Simulation summary

baddeleyite (ZrO$_{2}$), F–Ti defect pair ($\mathrm{F_{O}}$–$\mathrm{Ti_{Zr}}$), charge -1, spin 1, on the O site with 3 Zr at a mean 2.09 Å, about C1 symmetry, nucleus: O with 3 Zr at 2.12 to 2.20 Å and 1 Ti at 2.24 Å, 2.24 Å from the atom with the most spin / HSE / ¹⁷O isotropic hyperfine coupling constant 2.24 MHz / ¹⁷O dipolar hyperfine coupling T (A∥ = a$_{iso}$ + 2T) -0.77 MHz / nuclear quadrupole coupling constant of ¹⁷O -0.75 MHz / EFG asymmetry parameter η 0.47 / Voronoi atomic spin population ρ 0.034 electrons / local s-channel spin population (PAW-sphere projection) -0.001 electrons
rutile GeO$_{2}$ (P4$_{2}$/mnm), N–N defect pair ($\mathrm{N_{O}}$–$\mathrm{N_{O}}$), charge 0, spin 1, about C2h symmetry, nucleus: O with 3 Ge at 1.88 to 1.90 Å, 2.69 Å from the atom with the most spin, mean of 4 alike / PBEsol on HSE06 geometries / ¹⁷O isotropic hyperfine coupling constant -0.63 MHz / ¹⁷O dipolar hyperfine coupling T (A∥ = a$_{iso}$ + 2T) -1.80 MHz / nuclear quadrupole coupling constant of ¹⁷O 7.45 MHz / Voronoi atomic spin population ρ 0.020 electrons
alpha-Al$_{2}$O$_{3}$ (R$\bar{3}$c), F–Mg defect pair ($\mathrm{F_{O}}$–$\mathrm{Mg_{Al}}$), charge -1, spin 1/2, about C1 symmetry, nucleus: O with 4 Al at 1.86 to 1.99 Å, 1.9 Å from the atom with the most spin / HSE (remark: this charge is never the stable one) / ¹⁷O isotropic hyperfine coupling constant -64.6 MHz / ¹⁷O dipolar hyperfine coupling T (A∥ = a$_{iso}$ + 2T) -3.13 MHz / nuclear quadrupole coupling constant of ¹⁷O 2.42 MHz / EFG asymmetry parameter η 0.43 / Voronoi atomic spin population ρ 0.029 electrons / local s-channel spin population (PAW-sphere projection) 0.007 electrons
ordered Hf$_{0.5}$Zr$_{0.5}$O$_{2}$ (Pc), Y–Y defect pair ($\mathrm{Y_{Zr}}$–$\mathrm{Y_{Zr}}$), polar orthorhombic phase, Hf and Zr in alternate (001) planes, charge -1, spin 1/2, about C1 symmetry, nucleus: O with 2 Hf at 2.05 to 2.25 Å and 1 Zr at 2.18 Å, 2.38 Å from the atom with the most spin / r²SCAN on HSE06 geometries (remark: this charge is never the stable one; in a test radical the isotropic part was over 25% off the all-electron value) / ¹⁷O isotropic hyperfine coupling constant -43.9 MHz / ¹⁷O dipolar hyperfine coupling T (A∥ = a$_{iso}$ + 2T) -40.9 MHz
periclase (MgO), B–Li defect pair ($\mathrm{B_{Mg}}$–$\mathrm{Li_{Mg}}$), charge +1, spin 1/2, about Cs symmetry, nucleus: O with 5 Mg at 2.13 to 2.20 Å, with the most spin / HSE (remark: HSE06, which gave the structure, may spread the hole too far) / ¹⁷O isotropic hyperfine coupling constant -42.3 MHz / ¹⁷O dipolar hyperfine coupling T (A∥ = a$_{iso}$ + 2T) -114 MHz / nuclear quadrupole coupling constant of ¹⁷O -14.5 MHz / EFG asymmetry parameter η 0.02 / Voronoi atomic spin population ρ 0.759 electrons / local s-channel spin population (PAW-sphere projection) 0.011 electrons
HfO$_{2}$ (Pca2$_{1}$), C–H defect pair ($\mathrm{C_{O}}$–$\mathrm{H_{i}}$), charge 0, spin 1/2, on the O site with 3 Hf at a mean 2.10 Å, about C1 symmetry, nucleus: O with 4 Hf at 2.14 to 2.28 Å and 1 H at 2.34 Å, 2.73 Å from the atom with the most spin / HSE (remark: this charge is never the stable one; the electron may be partly the host's own) / ¹⁷O isotropic hyperfine coupling constant -8.26 MHz / ¹⁷O dipolar hyperfine coupling T (A∥ = a$_{iso}$ + 2T) -3.35 MHz / nuclear quadrupole coupling constant of ¹⁷O -1.43 MHz / EFG asymmetry parameter η 0.34 / Voronoi atomic spin population ρ 0.020 electrons / local s-channel spin population (PAW-sphere projection) 0.001 electrons
monoclinic Ga$_{2}$O$_{3}$, Al–Li defect pair ($\mathrm{Al_{Ga}}$–$\mathrm{Li_{Ga}}$), charge +1, spin 3/2, on the Ga site with 4 O at a mean 1.84 Å and the Ga site with 6 O at a mean 2.00 Å, about C1 symmetry, nucleus: O with 1 Al at 1.94 Å, 1 Li at 1.94 Å and 1 Ga at 2.05 Å, with the most spin / HSE (remark: the ground state is unsure) / ¹⁷O isotropic hyperfine coupling constant -16.6 MHz / ¹⁷O dipolar hyperfine coupling T (A∥ = a$_{iso}$ + 2T) -44.3 MHz / nuclear quadrupole coupling constant of ¹⁷O -15.0 MHz / EFG asymmetry parameter η 0.19 / Voronoi atomic spin population ρ 0.913 electrons / local s-channel spin population (PAW-sphere projection) 0.013 electrons
HfSiO4 (I41/amd), P on Si's site next to Y on Hf's site, charge +1, spin 1/2, about Cs symmetry, nucleus: O with 1 Si at 1.63 Å and 2 Hf at 2.13 to 2.26 Å, 2.7 Å from the atom with the most spin, mean of 2 alike / PBEsol on HSE06 geometries / ¹⁷O isotropic hyperfine coupling constant -2.65 MHz / ¹⁷O dipolar hyperfine coupling T (A∥ = a$_{iso}$ + 2T) -7.71 MHz / nuclear quadrupole coupling constant of ¹⁷O -2.35 MHz / Voronoi atomic spin population ρ 0.048 electrons
hexagonal La2O3 (P-3m1), Mn on La's site, charge +1, spin 3/2, about Cs symmetry, nucleus: O with 1 Mn at 1.83 Å and 3 La at 2.54 to 2.61 Å, 1.83 Å from the atom with the most spin / DD-PBE0 on HSE06 geometries (remark: this charge is never the stable one) / ¹⁷O isotropic hyperfine coupling constant -10.6 MHz / ¹⁷O dipolar hyperfine coupling T (A∥ = a$_{iso}$ + 2T) 3.87 MHz / nuclear quadrupole coupling constant of ¹⁷O 1.56 MHz / Voronoi atomic spin population ρ 0.073 electrons
low quartz (SiO$_{2}$), Mg–Cu defect pair ($\mathrm{Mg_{Si}}$–$\mathrm{Cu_{i}}$), charge +2, spin 3/2, about C1 symmetry, nucleus: O with 1 Si at 1.68 Å and 1 Mg at 1.93 Å, 3.18 Å from the atom with the most spin / PBEsol on HSE06 geometries / ¹⁷O isotropic hyperfine coupling constant -6.55 MHz / ¹⁷O dipolar hyperfine coupling T (A∥ = a$_{iso}$ + 2T) -30.5 MHz / nuclear quadrupole coupling constant of ¹⁷O -9.46 MHz / Voronoi atomic spin population ρ 0.620 electrons